First-principles data

[harmonic transition-state theory on optB88-vdW//rev-vdW-DF2] Ru(PF3)3* → Ru(PF3)2* + PF3* on Al/Ru-terminated RuAl(110) (remark: the same calculation in rev-vdW-DF2 missed its lab check on barriers; a pose with a barely broken bond is lower): base-10 logarithm of the per-site reverse rate constant in s⁻¹ at 300 °C and unit coverages = 6.2
[harmonic transition-state theory on r²SCAN+rVV10//rev-vdW-DF2] the reaction Al(CH3)2* + CuI* → Al(CH3)2I* + Cu* on Al/Cu-terminated θ-CuAl2(101) (remark: the same calculation in rev-vdW-DF2 missed its lab check on barriers; an adsorbate has partly split): base-10 logarithm of the per-site reverse rate constant in s⁻¹ at 300 °C and unit coverages = 8.8
[harmonic transition-state theory on r²SCAN+rVV10//rev-vdW-DF2] reaction Ni(dmap)2* → Ni(dmap)* + dmap* on Ni/Si-terminated NiSi(111) precovered with 13.0 Si per nm², 1.54 nm² cell, dmap: 1-dimethylamino-2-propoxide (remark: the same calculation in rev-vdW-DF2 missed its lab check on clean surfaces' barriers; the surface itself rearranges; the search may have missed a lower arrangement of the layer): base-10 logarithm of the per-site reverse rate constant in s⁻¹ at 300 °C and unit coverages = -21.2
[harmonic transition-state theory on RPBE//rev-vdW-DF2] SiFCH3* → SiCH3* + F* on the Si/Ti-terminated C54-TiSi2(131) surface (lattice parameters a < b < c) (remark: no saddle, as the path falls straight to the products; a reactant or product has no intact minimum): base-10 logarithm of the per-site reverse rate constant in s⁻¹ at 300 °C and unit coverages = 6.9
[harmonic transition-state theory on optB88-vdW//rev-vdW-DF2] SiH4* → SiH3* + H* on Mo(321) precovered with 5.4 Si/nm², 1.11 nm² of surface per periodic cell (remark: the same calculation in rev-vdW-DF2 missed its lab check on clean surfaces' barriers; an adsorbed state may be short-lived): base-10 logarithm of the per-site reverse rate constant in s⁻¹ at 300 °C and unit coverages = 5.7
[harmonic transition-state theory on r²SCAN+rVV10//rev-vdW-DF2] the reaction Rh(cyclo[CCHCHCHCH])* → Rh* + cyclo[CCHCHCHCH]* on Si-terminated MnP-type RhSi(011) (axes b < a < c) precovered with 15.2 Si per nm², 1.58 nm² cell (remark: the same calculation in rev-vdW-DF2 missed its lab check on clean surfaces' barriers; the saddle has no imaginary mode on a rigid slab; the surface itself rearranges): base-10 logarithm of the per-site reverse rate constant in s⁻¹ at 300 °C and unit coverages = 3.5
[harmonic transition-state theory on rev-vdW-DF2] the reaction Ir(cyclo[CCHCHCHCH])(CH2CHCHCH2)* → Ir(CH2CHCHCH2)* + cyclo[CCHCHCHCH]* on Ir(100) (remark: this method missed its lab check on barriers): base-10 logarithm of the per-site reverse rate constant in s⁻¹ at 300 °C and unit coverages = 10.1
[harmonic transition-state theory on RPBE//rev-vdW-DF2] bond scission in CH2* yielding CH* + H* on Si-terminated TaSi2(10-12) after adsorption of an additional 15.7 Si atoms nm⁻², 1.53 nm² of surface per periodic cell (remark: the surface itself rearranges; the layer rearranges into a higher form than its reference, and a lower one may exist; an adsorbed state may be short-lived; the layer has a lower arrangement that the search missed; the barrier may be too high, as the path starts above the reactants' lowest state; the layer is metastable; only an estimate, as no saddle converged): base-10 logarithm of the per-site reverse rate constant in s⁻¹ at 300 °C and unit coverages = 1.1
[harmonic transition-state theory on optB88-vdW//rev-vdW-DF2] HCl dissociation (HCl* → Cl* + H*) on Al/Rh-terminated RhAl(110) carrying 6.9 preadsorbed Cl per square nanometre, 1.01 nm² of surface per periodic cell (remark: the same calculation in rev-vdW-DF2 missed its lab check on clean surfaces' barriers): base-10 logarithm of the per-site reverse rate constant in s⁻¹ at 300 °C and unit coverages = 3.8
[harmonic transition-state theory on RPBE//rev-vdW-DF2] reaction SiH2I2* → SiH2I* + I* on Ni-terminated δ-Ni2Si(100) (b < a < c) with 22.9 Ni per nm² preadsorbed, 1.05 nm² of surface per periodic cell (remark: an adsorbed state may be short-lived; the saddle is mainly another motion than the bond's breaking; further bonds break past the saddle): base-10 logarithm of the per-site reverse rate constant in s⁻¹ at 300 °C and unit coverages = -8.2
[harmonic transition-state theory on r²SCAN+rVV10//rev-vdW-DF2] bond scission in MoCl5* yielding MoCl4* + Cl* on Si-terminated Mo3Si(110) after adsorption of an additional 8.9 Si atoms nm⁻², 1.35 nm² of surface per periodic cell (remark: the same calculation in rev-vdW-DF2 missed its lab check on clean surfaces' barriers; further bonds break past the saddle): base-10 logarithm of the per-site reverse rate constant in s⁻¹ at 300 °C and unit coverages = 2.6, log10 γ at 300 °C, γ = reaction probability per gas-surface collision = 0.0
[harmonic transition-state theory on rev-vdW-DF2] surface reaction Al(C2H5)2* + ZrCl4* → Al(C2H5)2Cl* + ZrCl3* on an Al-terminated (110) slab of D0_23 ZrAl3 (remark: this method missed its lab check on barriers; a reactant or product has no intact minimum): base-10 logarithm of the per-site reverse rate constant in s⁻¹ at 300 °C and unit coverages = 11.0